Computed values

Crystal; Functional; Remark; Transmission coefficient κ (Eckart tunneling, highest TS, 100 °C); Transmission coefficient κ (Eckart tunneling, highest TS, 200 °C); Transmission coefficient κ (Eckart tunneling, highest TS, 300 °C); Transmission coefficient κ (Eckart tunneling, highest TS, 400 °C)
vapor-phase protonolysis of V(N(CH3)2)4 with N2H4, yielding V(N(CH3)2)3(NH2NH) + HN(CH3)2; ωB97M-V//ωB97X-D3(BJ); -; 2.3; 1.7; 1.4; 1.3
gas-phase abstraction MoH2(EtCp)2 + OH → MoH2(cyclo[C(CHCH3)CHCHCHCH])(EtCp) + H2O; ωB97M-V//ωB97X-D3(BJ); -; 1; 1; 1; 1
gas-phase protolysis Ru(CH3)Cp(CO)2 + N2H4 → Ru(NH2NH)(CH3)(CO)2 + CpH; ωB97M-V//ωB97X-D3(BJ); -; 1; 1; 1; 1
exchange reaction AlHF2(g) + SiH4(g) → AlH2F(g) + SiH3F(g); ωB97M-V//ωB97X-D3(BJ); -; 1; 1; 1; 1
the gas-phase ligand exchange TaHBr4 + SiH4 → TaH2Br3 + SiH3Br; ωB97M-V//ωB97X-D3(BJ); -; 1; 1; 1; 1
the gas-phase protolysis WH2(O)Cl2 + H2 → WH3(O)Cl + HCl; ωB97M-V//ωB97X-D3(BJ) (ωB97X-V for some structures); -; 1.3; 1.2; 1.1; 1.1
exchange reaction SiHCl(CH3)2(g) + Al(CH3)3(g) → SiH(CH3)3(g) + Al(CH3)2Cl(g); ωB97M-V//ωB97X-D3(BJ); -; 1.1; 1; 1; 1
the gas-phase protolysis InCp + CH3CH2OH → In(CH3CH2O) + CpH; ωB97M-V//ωB97X-D3(BJ); -; 1; 1; 1; 1
exchange reaction InF3(g) + SiCl(CH3)3(g) → InClF2(g) + SiF(CH3)3(g); ωB97M-V//ωB97X-D3(BJ); -; 1; 1; 1; 1
gas-phase N2H4 activation by RhCl3 through oxidative addition to yield Rh(NH2)2Cl3; ωB97M-V//ωB97X-D3(BJ); spin-contaminated; 1.1; 1.1; 1.1; 1
W(CH3)5F + HF → W(CH3)4F2 + CH4 (gas-phase protonolysis); ωB97M-V//ωB97X-D3(BJ); -; 1.5; 1.3; 1.2; 1.1
the gas-phase ligand exchange InF3 + SiH(CH3)3 → InHF2 + SiF(CH3)3; ωB97M-V//ωB97X-D3(BJ); -; 1; 1; 1; 1